Calculated properties

With rev-vdW-DF2, we obtain for the reaction H2* + Cl* → HCl* + H* on Si-terminated TaSi2(10-12) precovered with 9.2 Cl per nm² (surface cell area 1.53 nm²) (remark: the layer has a lower arrangement that the search missed; the surface itself rearranges; may include a further rebuilding of the surface; the layer is metastable) a H-H distance in the transition state (breaking bond) of 1.02 Å, a H-Cl distance in the transition state (forming bond) of 1.57 Å, a magnitude of the transition state's imaginary frequency (rigid slab) of 530 cm-1, a net Bader charge on the adsorbate in the transition state of -0.48 e and a zero-point correction to the forward barrier of 0.01 eV.

Calculations on N out-diffusion at the Al/Rh-terminated RhAl(110) surface (weakest-bound of 4 N adatoms per supercell (5.3 atoms/nm²), from its preferred site 2.15 to 4.3 Å below the surface to its preferred subsurface site in the top 2.15 Å, others still adsorbed) with BEEF-vdW on rescaled rev-vdW-DF2 geometries (remark: not checked against measurements; not the effective barrier, as the route passes a lower minimum that would trap the atom) yield an energy of the saddle point relative to the starting site (without zero-point energy) of 0.70 eV.

Calculations on an O atom (bonded to 3 Ga; 3.51 Å from the defect) at an O vacancy (charge +2; the missing O was bonded to 3 Ga; nearest metals Ga at 2.1 Å, Ga at 2.2 Å, Ga at 3.0 Å, Ga at 3.1 Å and Ga at 3.3 Å) in a-Ga2O3 with HSE06 on r²SCAN geometries (remark: such values missed their lab check; a learned potential made the glass) yield a quadrupole coupling C_Q of ¹⁷O of 6.24 MHz.

Calculations on the N2O* → NO* + N* step on rhodium(111) carrying 2.5 preadsorbed N,N'-dimethylacetamidinate (Me-amd) ligands per nm² (1.57 nm² cell, Me-amd: N,N'-dimethylacetamidinate) with rev-vdW-DF2 yield a N-N distance in the transition state (breaking bond) of 1.69 Å, a magnitude of the transition state's imaginary frequency (rigid slab) of 305 cm-1, a net Bader charge on the adsorbate in the transition state of -1.07 e and a zero-point correction to the forward barrier of -0.04 eV.

Calculations on GaAs (F-43m) with Zr replacing 3.12% of the Ga atoms (6.9×10²⁰ cm⁻³) (neutral dopants in a periodic supercell, undoped r2SCAN lattice parameters, without SOC) with TASK on r²SCAN geometries (remark: not checked against measurements) yield a share of the conduction band edge on Zr of 0.0 % and a spin splitting of the conduction band edge (minority minus majority) of 0.007 eV.

With DFT-HSE06, we obtain for Si self-diffusion along the Σ19 (331)[1-10] symmetric tilt grain boundary in diamond-cubic Si (with charge 0) (remark: not checked against measurements) a formation energy of the Si self-interstitial of 2.86 eV.

With HSE06-D3//r²SCAN+rVV10, we obtain for 2,2,6,6-tetramethyl-3,5-heptanedione (enol) adsorbed on hydroxylated anatase TiO2(001), with 4.7 terminal OH per nm² (molecularly adsorbed at 0.39 per nm²) (remark: not checked against measurements; the real surface's reconstruction is left out) an adsorption energy (negative if bound) of -1.19 eV.

Calculations on the reaction Ta(NH2)Cp(CO)3* → Ta(NH2)Cp(CO)2* + CO* on N-terminated ε-TaN(10-11) with rev-vdW-DF2 (remark: this method missed its lab check; no saddle was found on the path) yield an energy of the proposed path's top above the adsorbed reactant of 0.20 eV.